With PBE, we obtain for a (0001) film of Fe (around 10 angstroms thick, outermost iron swapped out for copper) (remark: doubtful) a DOS within ~0.2 eV of EF of 0.910 states/eV per atom.